Calculated properties

HCl adsorbed on fluorinated monoclinic ZrO2(001), with 7.5 bridging F per nm² (coverage 0.93 per nm², reacted: split into Cl (on Zr) and H (on O), 1 Cl-H bond opened) was studied in ωB97M-V//r²SCAN+rVV10 (remark: not checked against measurements), where its reactive adsorption energy from the gas (negative if exothermic) equals -1.34 eV.
Within r²SCAN+rVV10, the band of the rock of CH3 bonded to N (mixed with the antisymmetric N-C stretch of CH3 bonded to N; the 3rd highest in wavenumber of 3 such; one mode per cell) at the reacting site after the step Ge-H* + SiMe3(NMe2) → Ge-NMe2* + SiHMe3 on Ge(100)-(2×1), with one H on each dimer atom (1.3 nm² cell) (remark: not checked against measurements; this method's intensities are noisy on Si and Ge, and weak ones by twofold or more; the product may have lower forms) is found to have an infrared intensity (per cell, field normal to the surface) of 0.2 km/mol.
Within RPBE//rev-vdW-DF2, (CH3)2NNH2(ads) on N-precovered Rh(111) with an N areal density of 6.0 × 10^14 cm⁻² (1.01 nm² cell) (remark: the same calculation in rev-vdW-DF2 missed its lab check on clean surfaces; the layer has a lower arrangement that the search missed) is found to have an adsorption energy (negative if bound) of -0.38 eV and a change in adsorption energy from the clean surface (positive if weaker) of -0.02 eV.
A Zn atom (bonded to 4 O; 3.88 Å from the defect) at an O vacancy (charge 0; the missing O was bonded to 4 Zn; nearest metals Zn at 1.4 Å, Zn at 1.7 Å, Zn at 2.1 Å, Zn at 2.5 Å and Zn at 3.6 Å) in amorphous In-Zn-O with In:Zn = 1:5 was studied in r2SCAN (remark: not checked against measurements; a learned potential made the glass; with the core hole its sign may differ), where its initial-state Zn 1s binding-energy shift (relative to its element's mean in the defect-free film) equals -0.21 eV and its initial-state Zn 1s binding-energy shift (relative to the same atom without the defect) equals 0.39 eV.
the gas-phase reaction Al(CH3CH(CH2)CH3)2I → AlI + CH3CH(CH3)CH2CH2CH(CH3)CH3 was studied in ωB97M(2)//PBE0-D3(BJ) (remark: not checked against measurements), where its reaction enthalpy at 298 K equals 88.2 kJ/mol.
The hydrogen-hydrogen pair (H_{i}–H_{i}) in molybdenite (moly disulfide) in #194 (2H polytype, at the measured lattice, charge 0, Ci symmetry, local vibrational mode: the highest of 4, mainly a stretch of H-H) was studied in r2SCAN, where its anharmonic fundamental wavenumber (along this mode alone) equals 3804 cm-1, its anharmonic first-overtone wavenumber equals 7289 cm-1, its anharmonic fundamental wavenumber (with D in place of both H) equals 2755 cm-1, its anharmonic H/D wavenumber ratio equals 1.381 and its anharmonic change of the wavenumber (from the harmonic one) equals -7.3 %.
The reaction [C2H6N]* + Mo(C6H6)2 → [C2H6N]Mo(C6H6)* + C6H6 at a full inhibitor layer of bis(dimethylamino)dimethylsilane (bound by SiMe2(NMe2)2 → SiC4H12N* + C2H6N*; 1.1 per nm²) on bare TiN(100) (1.78 nm² cell, gas at 10 Pa) was studied in transition-state theory on r²SCAN+rVV10 (remark: not checked against measurements; a structure isn't fully relaxed; from a constrained structure, not a true saddle; its electronic state is in doubt; other bonds change too; the true top may be higher; with estimated vibrations), where its log10 of the net rate per site in s⁻¹, ignoring competing reactions (150 °C) equals -16.2, its log10 of the net rate per site in s⁻¹, ignoring competing reactions (250 °C) equals -13.1 and its log10 of the net rate per site in s⁻¹, ignoring competing reactions (350 °C) equals -10.9.
gaseous Re(NH2) (name: amidorhenium) was studied in r²SCAN-D4//ωB97X-D3(BJ) (remark: not checked against measurements; a structure keeps a stray imaginary mode), where its adiabatic electron affinity equals 0.70 eV.
Within PBEsol, wurtzite AlN with Mg on 8.33% of the cation sites and V on 4.17% of the cation sites (stress-free, one quasi-random Al42Mg4V2N48 cell) (remark: the same calculation in r2SCAN+rVV10 missed its lab check) is found to have an electromechanical coupling kt² of 8.3 %.
An In atom (neighbours O at 2.10, 2.10, 2.12, 2.22 and 2.33 Å; nearest metal Zn at 2.95 Å; 2.51 Å from the defect) at an O vacancy (charge +1; the missing O was bonded to 1 In and 3 Ga; nearest metals Ga at 2.0 Å, Ga at 2.3 Å, Ga at 2.4 Å, In at 2.5 Å and Ga at 3.7 Å) in non-crystalline InGaZnO4 was studied in r2SCAN (remark: a learned potential made the glass; it may ionize in a larger cell; this form is never the stable one in HSE06), where its net s spin on the atom (in its PAW sphere) equals 0.004 electrons, its net p spin on the atom (in its PAW sphere) equals 0.001 electrons and its net d spin on the atom (in its PAW sphere) equals 0.001 electrons.
the gas-phase reaction SiHMe(OEt)2 → SiMe(OEt)2 + H was studied in a collision-limit estimate on ωB97M(2)//PBE0-D3(BJ) (remark: not checked against measurements), where its log10 of an upper bound on the high-pressure rate constant in s⁻¹ (200 °C) equals -27.4, its log10 of an upper bound on the high-pressure rate constant in s⁻¹ (300 °C) equals -19.7 and its log10 of an upper bound on the high-pressure rate constant in s⁻¹ (400 °C) equals -14.2.
adsorbed Rh cluster of size n = 3 on Cu(111) (lowest form found, unreacted with the surface) was studied in r²SCAN+rVV10 (remark: this method missed its lab check), where its binding energy per atom against isolated adatoms (positive if bound) equals 0.80 eV, its energy to detach one atom as an isolated adatom equals 1.29 eV, its energy per atom relative to the bulk metal equals 1.52 eV and its binding energy per atom against free atoms (positive if bound) equals 4.27 eV.